First-principles data

Formula & Space group & System & Theory & Computed band gap [eV] \\
\hline
Hf2ZrC2N(11-20) surface & P3m1 & 8.1 Å thick & GGA-PBEsol & 0.00 \\
VSe2 & P-6m2 & - & HSE06+D3 & 0.66 \\
InGa2AlO6 & C2/c & (001) surface, 7.8 Å film & HSE06 hybrid DFT & 2.95 \\
ZrTi2Fe3 & P4/mmm & - & GGA-PBEsol & 0.00 \\